{"compound": "Hf2RuZn", "space_group": "P4/mmm", "method": "r²SCAN", "elastic stiffness C11 [GPa]": 291, "elastic stiffness C12 [GPa]": 102, "elastic stiffness C13 [GPa]": 114, "elastic stiffness C33 [GPa]": 214, "elastic stiffness C44 [GPa]": 84.9, "elastic stiffness C66 [GPa]": 91.1}
{"compound": "orthorhombic Sn2Ni3", "method": "r²SCAN", "elastic stiffness C44 [GPa]": 61.5, "elastic stiffness C55 [GPa]": 59.8, "elastic stiffness C66 [GPa]": 66.7}
{"compound": "DyTlP2Se6", "space_group": "P21", "method": "r2SCAN+rVV10", "elastic stiffness C11 [GPa]": 60.9, "elastic stiffness C12 [GPa]": 21.4, "elastic stiffness C13 [GPa]": 19.0, "elastic stiffness C22 [GPa]": 49.5, "elastic stiffness C23 [GPa]": 22.6, "elastic stiffness C33 [GPa]": 37.3}
{"compound": "Co4Al5Si", "space_group": "C2/m", "method": "r²SCAN", "elastic stiffness C44 [GPa]": 77.5, "elastic stiffness C55 [GPa]": 97.5, "elastic stiffness C66 [GPa]": 70.3, "elastic stiffness C15 [GPa]": 9.1, "elastic stiffness C25 [GPa]": 3.5, "elastic stiffness C35 [GPa]": 0.9}